Simulation summary

With PW91, we obtain for orthorhombic Nb1 Ta1 (Cmmm, #65) (at the lattice parameters of NbW) a density of states at the Fermi level of 1.297 states/eV per atom and a mean Fermi velocity of 5.754 10⁵ m/s.
Calculations on rhombohedral Au1 O2 V1 (R-3m, #166) (ferromagnetic) with HSE06 yield a largest spin moment on one atom of 0.868 μB.
With PBE, we obtain for TiRuIr2O8 (Pmmm) a density of states within about 0.4 eV of the Fermi level of 0.523 states/eV per atom, a shear modulus (Hill average) of 99.11 GPa and a Young's modulus (Hill average) of 262.8 GPa.
Calculations on orthorhombic Al2 Co3 Ge1 O8 (Imm2, #44) (-2.25% uniaxial strain parallel to [100]) with PBEsol (remark: doubtful) yield a density of states within about 0.4 eV of the Fermi level of 0.422 states/eV per atom and a spin polarisation near the Fermi level of -0.17 %.